Computed values

- low-density a-InGaZnO$_4$ (ρ = 5.24 g/cm³), In atom (bonded to 6 O; 3.25 Å from the defect) at interstitial H (charge -1; as a hydroxyl; nearest metals Zn at 2.3 Å, Zn at 2.6 Å, In at 2.9 Å, In at 3.0 Å and In at 3.3 Å): HSE06 on r2SCAN geometries (remark: such values missed their lab check, which had only other elements; a learned potential made the glass; metals trap two of the electrons, and in HSE06 such forms are almost never as stable as charge +1) quadrupole coupling C_Q of ¹¹⁵In 229 MHz